Calculated properties

| formula | symmetry | case | method | remark | initial-state C 1s core-level shift ΔE_B with respect to the perfect crystal for the atom at 3.3 Å from the defect centre [eV] | mean initial-state C 1s binding energy shift of 2 atoms at 5.1 Å from the defect centre, relative to the pristine crystal [eV] | initial-state C 1s core-level shift ΔE_B with respect to the perfect crystal for the atom at 5.5 Å from the defect centre [eV] |
|---|---|---|---|---|---|---|---|
| 4H-SiC | P6_3mc | F_{C} defect, 4H polytype, charge -1, on the C site with 4 Si at 1.88 to 1.90 Å | r²SCAN | such values missed their lab check | -0.37 | -0.43 | -0.45 |